Task: estimate the DFT-r2SCAN result for FeGa (Pm-3m).
Answer: total magnetic moment per atom 1.12 μB per atom

Q: What does HSE03 give for a slab model of the (110) surface of titanium dioxide (t ≈ 10 Å, outermost O atoms replaced with Se)?
A: The total magnetic moment per atom is 0.04 μB per atom.

Q: What does DFT-r2SCAN give for the (001) B20 manganese monosilicide surface (film 6.7 angstroms in thickness)?
A: The total magnetic moment per atom is 1.11 μB per atom.

Task: estimate the AM05 result for κ-Fe₃AlC.
Answer: total magnetic moment per atom 0.34 μB per atom

Q: What does DFT-PBEsol give for Cu₂MnSn (No. 40) (remark: not the ground state)?
A: The total magnetic moment per atom is 0.64 μB per atom.
As measured, Cu2MnSn (Fm-3m) has a saturation moment per atom of 1.02 μB (printed as average moment per Mn atom).

Task: estimate the DFT (LDA) result for a slab model of the (0001) surface of CoNi₂ (~12 Å thick ({111} of the parent cubic lattice), outermost Ni replaced by Pt).
Answer: total magnetic moment per atom 0.87 μB per atom

Task: estimate the PBE+D3(BJ) result for a 2D sheet of Mo₂VS₄Se₂ (No. 8) (number of layers: 2).
Answer: total magnetic moment per atom 0.05 μB per atom

Task: estimate the PBE+D3(BJ) result for a 2D sheet of NaTiWO₄ (No. 156) (number of layers: 1).
Answer: total magnetic moment per atom 0.09 μB per atom